Calculated properties

LDA on r2SCAN+rVV10 geometries gives Y substituting for Hf paired with an O vacancy at the 180° domain wall on (010) in polar orthorhombic (Pca2₁) Hf$_{0.5}$Zr$_{0.5}$O$_{2}$ (opposite sign of tetragonal distortion in the two domains, no polar-layer offset, local Pbca structure, cations layered along [001], defect of charge +1 at fractional coordinates (0, 0, 0) and (-0.25, -0.25, -0.25) of the paraelectric parent, 3-coordinated oxygen site, wall area 53 Å² per defect, oxygen crosses the cation plane as the wall moves) (remark: not checked against measurements) a barrier for the same area of wall without the defect of 0.766 eV.

PBE0-D3(BJ)//ωB97X-D3(BJ) gives the gas-phase dissociation WF5(OiPr) → WF5 + OiPr (remark: not checked against measurements) a bond dissociation energy at 0 K of 3.94 eV.